Simulation summary

At the GGA-PBEsol level, CaAl2Se2Te2 (space group Cccm) shows an electron band mass of 0.38 m_e. At the LDA+SOC level, the (001) surface of Rb (space group I4/mmm) (21.3 Å film) shows a density of electronic states g(E) within roughly 0.2 eV on either side of the Fermi level of 1.013 states/eV per atom.